Computed values

the reaction SiF3* → SiF2* + F* on Si-terminated C49-TiSi2(021) (axes a < c < b) | rev-vdW-DF2 | TS Si···F distance (bond cleavage): 2.07 Å | ν‡ (magnitude of the imaginary frequency, fixed slab): 138 cm-1 | net atomic Bader charges summed over the adsorbate in the transition state: -0.84 e | zero-point energy correction to the forward activation energy: -0.04 eV